{"compound": "Zn6STe5", "space_group": "Cm", "system": "-1% biaxial strain in the (010) plane", "method": "Stillinger-Weber (force field)", "energy relative to the unstrained cell [meV/atom]": 1.737, "mean in-plane stress, positive in tension [GPa]": -1.047}
{"compound": "silicon(IV) oxide (SiO2)", "space_group": "No. 20", "system": "(001)-plane biaxial strain: +1%", "method": "CHGNet 0.3.0 (machine-learned potential)", "energy relative to the unstrained cell [meV/atom]": 0.514, "mean in-plane stress, positive in tension [GPa]": 0.510}
{"compound": "In4Ga3AlN8", "space_group": "No. 6", "system": "+3% shear, axes [001] and [010]", "method": "GFN1-xTB (tight binding)", "energy relative to the unstrained cell [meV/atom]": 1.227, "shear stress [GPa]": 0.880}
{"compound": "Mg2SnSiAs4", "space_group": "I-4", "system": "-2% biaxial strain in the (110) plane", "method": "PET-OMAD-S (machine-learned potential)", "energy relative to the unstrained cell [meV/atom]": 5.563, "mean in-plane stress, positive in tension [GPa]": -1.762}
{"compound": "LaLuSi2O7", "space_group": "No. 5", "system": "+6.75% shear, axes [100] and [010]", "method": "PET-OMAD-S+D3(BJ) (machine-learned potential)", "energy relative to the unstrained cell [meV/atom]": 7.498, "shear stress [GPa]": 2.711}
{"compound": "Sr2NbTiO6", "space_group": "No. 123", "system": "+1% biaxial strain in (001), no Poisson relaxation", "method": "PET-OMat-S (machine-learned potential)", "energy relative to the unstrained cell [meV/atom]": 3.116, "mean in-plane stress, positive in tension [GPa]": 3.743}
{"compound": "Hg2ZnTe3", "space_group": "No. 44", "system": "uniaxial [010] strain of +1%", "method": "CHGNet 0.3.0 (machine-learned potential)", "remark": "doubtful: it relaxed to a cell whose proportions differ from the given one's by over 8%", "energy relative to the unstrained cell [meV/atom]": 0.024, "uniaxial stress, positive in tension [GPa]": 0.024}
{"compound": "wurtzite indium mononitride", "system": "(11-20)-plane biaxial strain: -1%", "method": "GFN1-xTB (tight binding)", "energy relative to the unstrained cell [meV/atom]": 1.401, "mean in-plane stress, positive in tension [GPa]": -1.311}
{"compound": "BT2 (BaTi2O5)", "space_group": "No. 5", "system": "(100)-plane biaxial strain: -2.4%", "method": "PET-OMat-S+D3(BJ) (machine-learned potential)", "energy relative to the unstrained cell [meV/atom]": 11.00, "mean in-plane stress, positive in tension [GPa]": -6.024}
{"compound": "CdZnSSe", "space_group": "No. 156", "system": "(0001)-plane biaxial strain: -0.75%", "method": "PBEsol+D3(BJ)+U", "energy relative to the unstrained cell [meV/atom]": 1.039, "mean in-plane stress, positive in tension [GPa]": -0.803}
{"compound": "Ge3Si3N8", "space_group": "C2", "system": "+1.5% biaxial strain in the (010) plane", "method": "PBE", "energy relative to the unstrained cell [meV/atom]": 4.240, "mean in-plane stress, positive in tension [GPa]": 4.587}
{"compound": "Cs2Tl2BrCl5", "space_group": "No. 107", "system": "uniaxial ε_[100] = -3.6%, ε_⊥ = 0", "method": "PET-OMAD-S (machine-learned potential)", "energy relative to the unstrained cell [meV/atom]": 4.143, "uniaxial stress, positive in tension [GPa]": -1.128}
{"compound": "Fe3Co5", "space_group": "No. 38", "system": "(001)-plane biaxial strain: -2.4%", "method": "SevenNet-l3i5 (machine-learned potential)", "energy relative to the unstrained cell [meV/atom]": 12.56, "mean in-plane stress, positive in tension [GPa]": -7.724}
{"compound": "Ga3Al3N5P", "space_group": "No. 156", "system": "uniaxial ε_[1-100] = +1%, ε_⊥ = 0", "method": "PET-MAD-S 1.6 (machine-learned potential)", "energy relative to the unstrained cell [meV/atom]": 1.044, "uniaxial stress, positive in tension [GPa]": 2.752}
{"compound": "lead(II) zirconate (PbZrO3)", "space_group": "No. 62", "system": "uniaxial [010] strain of +3%", "method": "PBEsol", "energy relative to the unstrained cell [meV/atom]": 6.598, "uniaxial stress, positive in tension [GPa]": 5.206}
{"compound": "Sr3ZrTi2O9", "space_group": "No. 123", "system": "(001)-plane biaxial strain: +1.5%", "method": "rigid-ion Morse (force field)", "energy relative to the unstrained cell [meV/atom]": 5.826, "mean in-plane stress, positive in tension [GPa]": 4.658}